Calculated properties

Formula	Space group	Case	Theory	Remark	Result
Zr3In	P63/mmc	-	r²SCAN+SOC	-	D(E) averaged from about 0.4 eV below to about 0.4 eV above E$_{F}$ 0.886 states/eV per atom
bcc Fe	-	substitutional Be atom, 1 in 32	r2SCAN	-	D(E) averaged from about 0.4 eV below to about 0.4 eV above E$_{F}$ 0.749 states/eV per atom; spin polarisation in the vicinity of the Fermi level -59.91 %; total magnetic moment per cell 80.71 μB; maximum site-projected spin moment 2.743 μB
famatinite-type Cu$_{3}$SbSe$_{4}$	-	Sb-site vanadium, 1 in 4	r2SCAN	-	D(E) averaged from about 0.4 eV below to about 0.4 eV above E$_{F}$ 0.362 states/eV per atom
ScHf2Al9	P4/mmm	Ga substituting for Al (site 4 of 4), 1 in 36	HISS	-	D(E) averaged from about 0.4 eV below to about 0.4 eV above E$_{F}$ 0.297 states/eV per atom
MgLaPd$_{2}$	R$\bar{3}$m	neutral La vacancy, 64-atom cell	HSE06	-	D(E) averaged from about 0.4 eV below to about 0.4 eV above E$_{F}$ 0.380 states/eV per atom
beta-MoGe$_{2}$	I4/mmm	-	LDA	-	D(E) averaged from about 0.4 eV below to about 0.4 eV above E$_{F}$ 0.244 states/eV per atom
1T-HfTe$_{2}$	-	Hf-site Sn, 1 in 9	vdW-DF-C09	-	D(E) averaged from about 0.4 eV below to about 0.4 eV above E$_{F}$ 0.292 states/eV per atom
Ni$_{7}$AgB$_{4}$	Amm2	far pair	AM05	-	D(E) averaged from about 0.4 eV below to about 0.4 eV above E$_{F}$ 0.569 states/eV per atom
Rh$_{2}$Co$_{3}$	P$\bar{6}$m2	Rh-site Ru (next to 6 Co and 6 Rh), 25% Ru	r2SCAN	-	D(E) averaged from about 0.4 eV below to about 0.4 eV above E$_{F}$ 1.075 states/eV per atom; spin polarisation in the vicinity of the Fermi level -26.47 %; total magnetic moment per cell 11.57 μB; maximum site-projected spin moment 2.057 μB
AuIn$_{2}$Sn$_{2}$Sb	R$\bar{3}$m	neutral Sn interstitial, 24-atom cell	r2SCAN	doubtful: the cells may differ in a second way, such as a distortion that only some of them made, so their differences needn't come from the stated change	D(E) averaged from about 0.4 eV below to about 0.4 eV above E$_{F}$ 0.408 states/eV per atom
NbRuCo$_{4}$	F$\bar{4}$3m	Nb-site Ta, 1 in 4	PBEsol	-	D(E) averaged from about 0.4 eV below to about 0.4 eV above E$_{F}$ 1.328 states/eV per atom; spin polarisation in the vicinity of the Fermi level -37.82 %; total magnetic moment per cell 23.39 μB; maximum site-projected spin moment 1.400 μB
Pt$_{16}$GaCu$_{15}$	R$\bar{3}$m	-	sX-LDA	-	D(E) averaged from about 0.4 eV below to about 0.4 eV above E$_{F}$ 0.293 states/eV per atom
WPt	Amm2	-	HSE06	-	D(E) averaged from about 0.4 eV below to about 0.4 eV above E$_{F}$ 0.404 states/eV per atom
Pd$_{5}$PtAl$_{2}$	I4/mmm	-	PBEsol	-	D(E) averaged from about 0.4 eV below to about 0.4 eV above E$_{F}$ 0.720 states/eV per atom; isotropic shear modulus μ (Hill approximation) 69.50 GPa; aggregate Young's modulus Y (VRH) 187.1 GPa; max. Γ phonon freq. (computed cell) 263.5 cm⁻¹; Voigt-Reuss-Hill Poisson ratio ν$_{VRH}$ 0.346; longitudinal wave speed c$_{L}$ in a polycrystal 5.098 km/s
CaLa$_{2}$Ni$_{4}$Ga$_{2}$	C2/m	Ni-site Co (4-fold site), 1 in 12	r²SCAN+rVV10	-	D(E) averaged from about 0.4 eV below to about 0.4 eV above E$_{F}$ 0.655 states/eV per atom
GaAl2N2P	P3m1	-	WC	-	D(E) averaged from about 0.4 eV below to about 0.4 eV above E$_{F}$ 0.066 states/eV per atom
Co2PtNi3	Amm2	neutral Ni vacancy (next to 4 Co, 6 Ni and 2 Pt), 36-atom cell	PBEsol	-	D(E) averaged from about 0.4 eV below to about 0.4 eV above E$_{F}$ 1.197 states/eV per atom; spin polarisation in the vicinity of the Fermi level -64.13 %; total magnetic moment per cell 34.87 μB; maximum site-projected spin moment 1.868 μB
Ta5WC6	C2/m	Ge substituting for C (next to 4 Ta and 2 W), 1 in 18	PBEsol	-	D(E) averaged from about 0.4 eV below to about 0.4 eV above E$_{F}$ 0.364 states/eV per atom
Nb$_{3}$Mo$_{3}$AgAl	R3	-	r²SCAN+D3(BJ)	-	D(E) averaged from about 0.4 eV below to about 0.4 eV above E$_{F}$ 0.992 states/eV per atom
V$_{2}$Mo$_{2}$Ge$_{3}$Si$_{5}$	Amm2	vanadium-site W (next to 3 Ge and 7 Si), 1 in 6	r²SCAN+rVV10	-	D(E) averaged from about 0.4 eV below to about 0.4 eV above E$_{F}$ 0.316 states/eV per atom
VMo2CrN4	P-6m2	-	HSE06	-	D(E) averaged from about 0.4 eV below to about 0.4 eV above E$_{F}$ 0.355 states/eV per atom
YRhPtSi$_{2}$	Cmme	Y-site Zr, 1 in 6	PBEsol	-	D(E) averaged from about 0.4 eV below to about 0.4 eV above E$_{F}$ 0.383 states/eV per atom
MoNi$_{4}$Pd$_{2}$Zn	P$\bar{4}$m2	-	PBEsol	-	D(E) averaged from about 0.4 eV below to about 0.4 eV above E$_{F}$ 0.716 states/eV per atom; ΔH$_{mix}$ relative to MoPd$_{6}$Zn (P4/mmm) and MoNi$_{6}$Zn (P4/mmm) 32.73 meV/atom
Ti4TaC4	I4/m	neutral Ta vacancy, 36-atom cell	r2SCAN	-	D(E) averaged from about 0.4 eV below to about 0.4 eV above E$_{F}$ 0.350 states/eV per atom
Zr$_{3}$Au$_{3}$Cu$_{2}$	P$\bar{6}$2m	Zr-site Hf, 1 in 9	rev-vdW-DF2	-	D(E) averaged from about 0.4 eV below to about 0.4 eV above E$_{F}$ 0.889 states/eV per atom
V8W5	R-3m	-	PBEsol	-	D(E) averaged from about 0.4 eV below to about 0.4 eV above E$_{F}$ 0.909 states/eV per atom
Zr$_{3}$NbS$_{8}$	R$\bar{3}$m	neutral S vacancy (next to 3 Zr), 24-atom cell	rVV10	-	D(E) averaged from about 0.4 eV below to about 0.4 eV above E$_{F}$ 0.546 states/eV per atom
Pt$_{2}$Sn$_{3}$	P6$_{3}$/mmc	Pt-site Sc, 25% Sc	PBEsol	-	D(E) averaged from about 0.4 eV below to about 0.4 eV above E$_{F}$ 0.402 states/eV per atom
Hf$_{4}$Zr$_{3}$C$_{2}$N$_{5}$	Cm	C-site B (next to 3 Hf and 3 Zr), 1 in 6	r2SCAN	-	D(E) averaged from about 0.4 eV below to about 0.4 eV above E$_{F}$ 0.251 states/eV per atom
Ca$_{3}$Ir$_{2}$Ga	R$\bar{3}$c	-	r²SCAN+SOC	-	D(E) averaged from about 0.4 eV below to about 0.4 eV above E$_{F}$ 0.498 states/eV per atom
A15 Nb$_{3}$Al	Pm$\bar{3}$n	Nb-site Cd, 1 in 24	OFR2	-	D(E) averaged from about 0.4 eV below to about 0.4 eV above E$_{F}$ 1.028 states/eV per atom
EuAgP	P63/mmc	-	r2SCAN	-	D(E) averaged from about 0.4 eV below to about 0.4 eV above E$_{F}$ 1.932 states/eV per atom; spin polarisation in the vicinity of the Fermi level 99.17 %; maximum site-projected spin moment 6.912 μB